When TaNbVC<sub>2</sub>N (space group Pm) is calculated with DFT (PBEsol), the density is 9.256 g/cm³, the mean distance to the nearest neighbour is 2.068 Å, the lattice constant a is 5.069 Å, the lattice constant b is 5.741 Å, the lattice constant c is 5.134 Å and the β of the conventional cell is 119.4 °. When Au<sub>2</sub>P<sub>3</sub>TeI<sub>2</sub> (space group Pm) is calculated with DFT (PBE), the density is 6.311 g/cm³, the mean distance to the nearest neighbour is 2.559 Å, the lattice constant a is 4.490 Å, the lattice constant b is 3.698 Å, the lattice constant c is 13.87 Å and the β of the conventional cell is 97.32 °. We ran DFT (PBE) on PbHg<sub>2</sub>Sn<sub>2</sub>S<sub>5</sub> (space group I4/mmm) (remark: doubtful: the cell's symmetry or starting geometry may have kept it from a lower structure) and found that its density is 6.926 g/cm³, its mean distance to the nearest neighbour is 2.741 Å, its lattice constant a is 4.130 Å, its lattice constant c is 28.28 Å and its mean distance from Hg to its 6 nearest neighbours is 2.845 Å. We ran DFT (PBE) on Ta<sub>2</sub>SiC (space group P4/mmm) and found that its density is 11.77 g/cm³, its mean distance to the nearest neighbour is 2.416 Å, its mean distance from C to its 6 nearest neighbours is 2.420 Å and its mean distance from Si to its 6 nearest neighbours is 2.420 Å. We ran PBE+D3(BJ) on SnPb<sub>3</sub>O<sub>4</sub> (space group I4mm) and found that its density is 8.526 g/cm³, its mean distance to the nearest neighbour is 2.263 Å, its lattice constant a is 5.628 Å, its lattice constant c is 9.891 Å, its mean distance from Pb to its 4 nearest neighbours is 2.350 Å and its mean distance from Sn to its 4 nearest neighbours is 2.211 Å. Experimentally, InS (Pnnm) has a density of 5.18 g/cm³. When indium monosulfide (space group I4/mcm) is calculated with r2SCAN meta-GGA, the density is 4.757 g/cm³, the mean distance to the nearest neighbour is 2.697 Å, the lattice constant a is 7.878 Å, the lattice constant c is 6.610 Å and the mean distance from In to its 4 nearest neighbours is 2.915 Å. Experimentally, GaTe (monoclinic, C2/m) has a density of 5.44 g/cm³. We ran DFT (PBEsol) on gallium telluride (space group I4/mcm) and found that its density is 6.233 g/cm³, its mean distance to the nearest neighbour is 2.812 Å, its lattice constant a is 7.981 Å, its lattice constant c is 6.603 Å and its mean distance from Ga to its 4 nearest neighbours is 2.989 Å. We ran DFT (PBE) on Y2ScAlN4 (space group Cm) and found that its density is 4.167 g/cm³, its mean distance to the nearest neighbour is 2.051 Å, its lattice constant a is 11.77 Å, its lattice constant b is 3.634 Å, its lattice constant c is 6.969 Å and its β of the conventional cell is 125.1 °.